Calculated properties

crystal, space group, functional, V/N [Å3/atom]
orthorhombic TaNbP2, Imm2, PET-OMat-S (machine-learned potential), 16.0